Calculations on a (110) slab of InSrBa2 (I-4) (10.0 Å film) with MS-B86bl yield an electronic DOS in a window of about ±0.2 eV centered on the Fermi energy of 1.310 states/eV per atom.

Calculations on Co4Ir3 (R3m) with PBEsol yield an electronic DOS in a window of about ±0.2 eV centered on the Fermi energy of 1.209 states/eV per atom, a spin polarization near the Fermi level of -25.55 % and a largest on-site spin moment of 1.771 μ_B.